First-principles data

Sr2MgNbO6 (strontium magnesium niobium oxide) (space group Fm-3m) | r²SCAN | site-projected magnetic moment of Nb -0.04 μB | site-projected magnetic moment of O 0.17 μB
Ba2MgAu3Bi4 intermetallic (space group P-4m2) | r²SCAN+rVV10 | plasma energy 3.58 eV | rms electron group velocity at E_F 9.61 ×10⁵ m/s | product of resistivity and mean free path 40.6 ×10⁻¹⁶ Ω m² | min. plasma freq. 0.72 eV | largest intraband plasma frequency 4.36 eV | best-axis ρλ 27.9 ×10⁻¹⁶ Ω m²